| crystal | symmetry | system | experimental value | theory | remark | result |
|---|---|---|---|---|---|---|
| BiSbO4 | Cmmm | external pressure of 12 GPa | - | DFT (PBE) | - | lowest zone-center optical phonon frequency (negative if imaginary) -78.36 1/cm |
| GaZn | P4/mmm | - | - | DFT (PBE) | - | lowest zone-center optical phonon frequency (negative if imaginary) 73.42 1/cm |
| ordered Ta1.5Nb1.5Ga | Pmm2 | - | - | MACE-MPA-0 (machine-learned potential) | - | lowest zone-center optical phonon frequency (negative if imaginary) 50.24 1/cm |
| HfGeO4 | P-4m2 | - | - | DFT (PBE) | doubtful | lowest zone-center optical phonon frequency (negative if imaginary) 15.43 1/cm; orientationally averaged electronic relative permittivity εr,∞ 5.879; directionally averaged long-wavelength refractive index 2.425 |
| ordered InAs0.75P0.25 | P-43m | - | - | DFT (PBE) | - | lowest zone-center optical phonon frequency (negative if imaginary) 51.09 1/cm |
| cubic CsCdCl3 | Pm-3m | - | - | DFT (PBEsol) | - | lowest zone-center optical phonon frequency (negative if imaginary) 46.54 1/cm |
| NaTaS3 | Amm2 | - | - | PET-OMat-S (machine-learned potential) | - | lowest zone-center optical phonon frequency (negative if imaginary) -54.90 1/cm |
| B7N6Sb | I-4m2 | - | - | SevenNet-l3i5 (machine-learned potential) | - | lowest zone-center optical phonon frequency (negative if imaginary) 56.81 1/cm |
| ordered InTe0.5Se0.5 | - | atomically thin sheet, ΔL/L0 = +2% along the in-plane direction orthogonal to a shortest lattice vector, other dimensions clamped | - | DFT (PBEsol) | - | lowest zone-center optical phonon frequency (negative if imaginary) 33.25 1/cm |
| Ga2AlAs3 | R3 | - | - | PET-OMat-S (machine-learned potential) | - | lowest zone-center optical phonon frequency (negative if imaginary) 58.67 1/cm |
| SnMoS4 | P-6m2 | +1.5% uniaxial strain along [0001] | - | PBE+D3(BJ) | - | lowest zone-center optical phonon frequency (negative if imaginary) 33.38 1/cm |
| ordered Ga0.25Al0.75As | Amm2 | +1.5% [100] uniaxial strain | Ga0.25Al0.75As (alloy, F-43m): refractive index 3.027 (film, at 1550 nm, m-line grating coupling) | r²SCAN+D3(BJ)-ATM | - | lowest zone-center optical phonon frequency (negative if imaginary) 70.16 1/cm; orientationally averaged electronic relative permittivity εr,∞ 8.964; directionally averaged long-wavelength refractive index 2.994 |
| PdAu | R-3m | - | - | DFT (PBEsol) | - | lowest zone-center optical phonon frequency (negative if imaginary) 85.13 1/cm |
| In3Ga2AlP6 | C2 | - | - | PET-OMat-S (machine-learned potential) | - | lowest zone-center optical phonon frequency (negative if imaginary) 73.08 1/cm |
| SnSb2Te4 | - | atomically thin sheet, -1.2% equibiaxial in-plane strain | - | DFT (PBE) | - | lowest zone-center optical phonon frequency (negative if imaginary) 30.73 1/cm |
| Pt2In3 | P-3m1 | - | - | CHGNet 0.3.0 (machine-learned potential) | - | lowest zone-center optical phonon frequency (negative if imaginary) 19.46 1/cm |
| B2 ScAl | Pm-3m | +4.5% biaxial strain in the (111) plane | - | DFT (PBE) | - | lowest zone-center optical phonon frequency (negative if imaginary) 224.7 1/cm |
| ordered MnTe0.5Se0.5 | R-3m | - | - | DFT (PBEsol) | - | lowest zone-center optical phonon frequency (negative if imaginary) 79.61 1/cm |
| Li3As | I4/mmm | using the Li3Sb cell parameters | - | PET-OMAD-S (machine-learned potential) | - | lowest zone-center optical phonon frequency (negative if imaginary) 97.80 1/cm |
| LaLuO3 | P3m1 | +2.4% biaxial strain parallel to (0001), zero out-of-plane strain | - | DFT (PBE) | - | lowest zone-center optical phonon frequency (negative if imaginary) 87.47 1/cm |
| Li2Ag2SeTe | P4mm | - | - | PBE+D3 | - | lowest zone-center optical phonon frequency (negative if imaginary) 53.21 1/cm |
| ordered In0.5Al0.5Sn2N | P-6m2 | - | - | SevenNet-0 (machine-learned potential) | - | lowest zone-center optical phonon frequency (negative if imaginary) -31.56 1/cm |
| CaBi2O4 | R3m | - | - | DFT (PBE) | - | lowest zone-center optical phonon frequency (negative if imaginary) -58.07 1/cm; orientationally averaged electronic relative permittivity εr,∞ 5.674; directionally averaged long-wavelength refractive index 2.382; Δn (ne − no) -0.114 |
| Hf3Si3N8 | C2 | - | - | MACE-MPA-0 (machine-learned potential) | - | lowest zone-center optical phonon frequency (negative if imaginary) 79.65 1/cm |